DFT results

PBE run on InSbSe2 (space group P3m1), lattice fixed to that of AuSbSe2 finished: DOS near EF (about ±0.2 eV) = 0.956 states/eV per atom, mean Fermi velocity ⟨vF⟩ = 2.828 10⁵ m/s
PBE run on HgZn5S4Se2 (space group Cm) finished: harmonic average of the effective mass of holes over crystal directions = 0.350 m₀
SevenNet-l3i5 (machine-learned potential) run on CTiO4 (space group Pmn2_1) (remark: without LO-TO splitting) finished: highest-frequency Γ mode without LO–TO splitting = 1980 cm^-1
HSE06 run on antiperovskite rubidium auride oxide (remark: doubtful: the step to a band edge, which was taken from another method's bands, may not hold here) finished: calculated band-gap energy = 1.02 eV
PBEsol run on orthorhombic dicobalt phosphide, uniaxial strain ∥ [001]: -2.25% (remark: doubtful) finished: DOS near EF (about ±0.4 eV) = 0.954 states/eV per atom
PBEsol run on SrLa2SnO6 (space group P2_1/c), at 1.5 GPa (remark: doubtful) finished: harmonic average of the effective mass of holes over crystal directions = 1.762 m₀
SCAN run on ordered InTe0.5Se0.5, 2D sheet, in-plane strain: +2%, biaxial finished: harmonic average of the effective mass of holes over crystal directions = 0.646 m₀
PET-OMat-S (machine-learned potential) run on Ni3SeO6 (space group R3), +1% (10-10) biaxial strain (remark: not the ground state) finished: volume per atom = 10.2 Å³ per atom
PBE run on AgZn3B (space group P6/mmm), at 6 GPa finished: DOS near EF (about ±0.2 eV) = 0.196 states/eV per atom
MACE-MPA-0 (machine-learned potential) run on SnHfO4 (space group P21/c) finished: ΔEf = -2.73 eV/atom
PBEsol run on Mg4SnN4 (space group P-43m) finished: second-order elastic constant C44 = 77.39 GPa, polycrystalline Poisson's ratio ν (Hill average) = 0.226, polycrystalline longitudinal sound velocity = 7.628 km/s, transverse sound velocity vt of the polycrystalline aggregate = 4.540 km/s, Debye temperature ΘD from the average sound velocity = 635.1 K
rev-vdW-DF2 run on PbO, sheet finished: lowest zone-centre optic mode frequency (negative when imaginary) = 50.60 cm^-1
CHGNet 0.3.0+D3(BJ) (machine-learned potential) run on antimony telluride (Sb2Te3) (space group R-3m), (0001) in-plane biaxial strain of -1.5%, no out-of-plane cell relaxation finished: lowest zone-centre optic mode frequency (negative when imaginary) = 17.91 cm^-1
PBEsol run on CuZr (space group Cm), (010) in-plane biaxial strain of +3%, no out-of-plane cell relaxation finished: DOS near EF (about ±0.2 eV) = 1.041 states/eV per atom, E(ε) − E(0) = 24.85 meV per atom, mean biaxial stress (tension positive) = 7.283 GPa
PBEsol run on K3TeF (space group Pm-3m) finished: volume per atom = 28.5 Å³ per atom
MACE-MPA-0 (machine-learned potential) run on LaPbAlNbO6 (space group P4_2/mmc) finished: transverse sound velocity vt of the polycrystalline aggregate = 2.996 km/s, Debye temperature ΘD from the average sound velocity = 431.3 K